We ran HSE06 on r2SCAN geometries on an O atom (bonded to 4 Zn at 1.95 to 2.08 Å) (the higher in coupling of 2 such) in amorphous ternary oxide containing gallium and zinc in a mole ratio of 1 to 5 (defect-free quenched configuration #4) (remark: such values missed their lab check; a learned potential made the glass) and found that its C_Q(¹⁷O) is 2.32 MHz.